Calculated properties

PBEsol predicts that Ga₂In₂P₃Sb in Cm (-1.5% biaxial strain in the (010) plane) has a strain energy per atom of 4.488 meV/atom and an avg. in-plane stress (+ = tension) of -1.911 GPa.

MACE-MPA-0 (machine-learned potential) predicts that Ni₆NAsBi₂ in Fm-3m has an E_f of 0.01 eV atom⁻¹.

HSE06 predicts that IrBa₃O₆ in C2/m (+1.2% biaxial strain in the (010) plane) has a volume of 16.9 Å³ per atom.

HISS gives Cu₅Co₆Nb in Cmmm (remark: doubtful: it relaxed to a cell whose proportions differ from the given one's by over 8%) a volume of 12.8 Å³ per atom.

GW (G0W0@HSE06) gives POCl₃ in Pmn2₁ (at 1.5 GPa) a calculated minimum direct energy gap of 8.686 eV and a median optical transition energy E_med of 14.47 eV.

EV93 gives CuAlCo₅ in I4mm (+1.6% biaxial strain in the (001) plane, other dimensions held) a net spin moment of 1.04 μB/atom.

r2SCAN predicts that LiAuAl2Se4 in I-42m has a minimum optical phonon frequency ω_min at the Γ point (imaginary modes negative) of 11.79 cm⁻¹.

PBEsol gives AlScO₃ in R-3 a static dielectric constant ε_0 of 16.6.

HSE06+D3(BJ) predicts that LuSe5 in Cmcm (remark: doubtful: it includes the strain energy of another functional's geometry) has an E_f of -0.68 eV atom⁻¹.

r2SCAN predicts that Ca4MgZn3Ge4 in Imm2 (remark: doubtful: it includes the strain energy of another functional's geometry) has an E_f of -0.58 eV atom⁻¹.

r2SCAN gives KPF6 in R-3 (+1.8% shear strain between [0001] and [11-20]) a strain energy per atom of 0.118 meV/atom and a shearing stress of 0.148 GPa.

r2SCAN predicts that Ti4VC2N3 in R3m has a N(E) within ~0.2 eV of E_F of 0.334 states/eV per atom.

r2SCAN+SOC gives Pd₅Re in Cmmm a volume of 14.8 Å³ per atom.

MACE-MPA-0 (machine-learned potential) predicts that Ga₂Au₅Ca in Immm has an E_f of -0.38 eV atom⁻¹.

mBEEF predicts that PdMg₂O₃ in Immm (+4.5% shear strain between [100] and [010]) has a calculated VBM–CBM gap of 0.00 eV.

PBEsol+DMFT gives Zn₂NiO₄ in Imma a long-time d-shell moment in the paramagnet (maximum over sites) of 0.303 μB, a maximum instantaneous local moment of a d shell of 1.233 μB and a quasiparticle mass enhancement of 1.273.